Computed values

V_Ge[0] in GeSi3 (R-3m, rhombohedral) (32-atom cell) was studied in DFT-LDA, where its density of states within about 0.4 eV of the Fermi level equals 0.480 states/eV per atom. PtSnSe4 (P2/m, monoclinic) was studied in PET-OMat-S (machine-learned potential) (remark: doubtful: it includes the strain energy of another functional's geometry), where its energy of formation equals -0.37 eV/atom.